Simulation summary

| Compound | Symmetry | Functional | Bulk modulus K [GPa] |
|---|---|---|---|
| Ta2AuAl | P4/mmm | DFT (PBEsol) | 190 |